HSE gives the (100) CoIn₂ surface (space group Fddd) (6.4 Å film) a magnetization M of 0.58 μB/atom.

HSE predicts that Pd substituting for Zr in ZrO2 (space group P42/nmc) (1 in 16) has a substitution energy E_sub of 11.07 eV.

r2SCAN+rVV10+SOC gives the (11-20) surface of GaAl4N2As3 (space group R3m) (7.3 Å film) (remark: doubtful: the cells may differ in a second way, such as a distortion that only some of them made, so their differences needn't come from the stated change) an IP of 5.28 eV.

LDA predicts that the (10-10) Ca₂Mg₃Ag surface (space group P6₃/mmc) (15.8 Å film) (remark: doubtful: it includes the strain energy of another functional's geometry) has a γ_surf of 0.75 J/m^2.

MS0 gives As substituting for Si in Ta2RuSi2 (space group C2/m) (1 in 12) (remark: doubtful: it includes the strain energy of another functional's geometry) a substitution energy E_sub of 0.72 eV.

HSE predicts that Ta on the Nb site (Ta_Nb) (site 3 of 6) in HfNb₆MoN₈ (space group Pmm2) (1 in 12) has a substitution energy E_sub of 0.08 eV.

optPBE-vdW gives neutral interstitial O (Oᵢ) in Y₂Ni₂O₇ (space group Fd-3m) (44-atom cell, from the pure elements) (remark: doubtful: it includes the strain energy of another functional's geometry) an E_form of 2.22 eV.

r²SCAN gives As substituting for N (next to 1 Ga, 2 Ge and 1 Zn) in Zn3Ga2Ge3N8 (space group P-4) (1 in 16) a calculated largest energy gap near the Fermi level of 0.981 eV and a calculated HOMO-LUMO gap of 0.981 eV.

HSE gives the (10-11) surface of MgNi6Ge6 (space group P6/mmm) (11.4 Å film) a calculated electronic band gap of 0.00 eV.

GGA-PBEsol predicts that N on the O site (N_O) (next to 1 Sn) in CaSnO₃ (space group P2₁/c) (1 in 24) has a net spin magnetic moment per cell of 1 μ_B and a maximum site-projected spin moment of 0.667 μ_B.

PET-OMat-S (machine-learned potential) gives VMoNi12InGa (space group I4mm) a transverse sound velocity vt of the polycrystalline aggregate of 3.050 km s⁻¹ and a θD^el of 445.3 K.

r²SCAN predicts that neutral O at an interstitial site (Oᵢ) in ScPd₅In₄ (space group P4/mmm) (40-atom cell, from the pure elements) has an E_form of -3.74 eV.

HSEsol predicts that a film with its surfaces parallel to the (001) planes of Ir₂Rh (about 11 Å thick, with Ag for the outermost Rh) has an E_vac − EF of 5.22 eV.

LDA predicts that Zr4Cu3AuAlGa3 (space group R3m) (remark: doubtful: it includes the strain energy of another functional's geometry) has a ΔEf of -0.45 eV atom⁻¹.

r²SCAN predicts that Au on the Al site (Au_Al) (next to 6 Al and 8 Ru) in Ru₂Al₃ (space group I4/mmm) (1 in 15) has a substitution energy E_sub of 2.58 eV.

GGA-PBEsol predicts that Al on the Ge site (Al_Ge) (5-fold site) in Y₂CoNi₄Ge₃ (space group P-4m2) (1 in 9) (remark: doubtful: it relaxed to a cell whose proportions differ from the given one's by over 8%) has a D(E) averaged from about 0.4 eV below to about 0.4 eV above EF of 0.812 states/eV per atom, a DOS spin polarization near EF of -19.53 %, a net spin magnetic moment per cell of 6.188 μ_B and a maximum site-projected spin moment of 1.592 μ_B.

HISS predicts that the (110) surface of Cu2CdGeSe4 (space group Pmn21) (10.4 Å film) has an IP of 5.80 eV.

HSEsol predicts that Nb₄O₅ (space group P4₂/nmc) has a D(E) averaged from about 0.4 eV below to about 0.4 eV above EF of 0.175 states/eV per atom.

AM05 gives a neutral H interstitial in Nb3Ru (space group Fm-3m) (32-atom cell, from the pure elements) (remark: doubtful: it includes the strain energy of another functional's geometry) an E_form of -0.09 eV.

r2SCAN+D3(BJ) gives Ti₂TaMoS₈ (space group Imm2) a lattice parameter along the a axis of 3.289 Å, a lattice constant b of 24.25 Å and a c-axis lattice parameter of 5.702 Å.

GGA-PBEsol gives As on the Se site (As_Se) (site 2 of 2) in ZnIn₂S₂Se₂ (space group P1) (1 in 10) a net spin magnetic moment per cell of 1 μ_B and a maximum site-projected spin moment of 0.341 μ_B.

PET-OMAD-S (machine-learned potential) predicts that ZnCd₃Hg₄Te₈ (space group Cm) has a transverse sound velocity vt of the polycrystalline aggregate of 1.379 km s⁻¹ and a θD^el of 143.2 K.

LDA predicts that CdZn₂STe₂ (space group P3m1) (remark: doubtful: it includes the strain energy of another functional's geometry) has a ΔEf of -0.48 eV atom⁻¹.

HSE predicts that a neutral P vacancy (site 2 of 4) in In2PAs (space group Cm) (32-atom cell) has a calculated largest energy gap near the Fermi level of 0.419 eV and a calculated HOMO-LUMO gap of 0.000 eV.